Compound & Symmetry & System & Functional & Bulk modulus [GPa] & measured \\
\hline
Co$_{6}$ScCe$_{2}$ & P-3m1 & - & PBE & 122 & - \\
BeCoFeSi & P4/nmm & - & PBE & 228 & - \\
GdNaO$_{2}$ & I4$_{1}$/amd & - & r²SCAN & 100 & - \\
Al$_{2}$NiMg & Cmcm & - & r²SCAN & 94 & - \\
Fe$_{2}$PrB$_{6}$ & Immm & - & PBE & 235 & - \\
EuCo2P2 & I4/mmm & - & r²SCAN & 87 & - \\
AlB2-type ThSi$_{2}$ & - & - & r²SCAN & 114 & - \\
inverse perovskite BaLiH$_{3}$ & - & - & r²SCAN & 39 & - \\
Mn$_{2}$NbAs & Fm-3m & - & PBE & 222 & - \\
ErMg3 & Fm-3m & - & PBE & 41 & - \\
Ni2ZrS4 & I41/a & - & r²SCAN & 121 & - \\
2H-TaLiS$_{2}$ & - & - & r²SCAN & 92 & - \\
PbEuLi$_{2}$ & Fm-3m & - & r²SCAN & 32 & - \\
dhcp Nd & P63/mmc & - & r²SCAN & 33 & bulk modulus 31.8 GPa (hexagonal) \\
Ga$_{3}$Eu & Pm-3m & - & r²SCAN & 57 & - \\
TiAl2Ge & I-4m2 & no spin & r²SCAN & 115 & - \\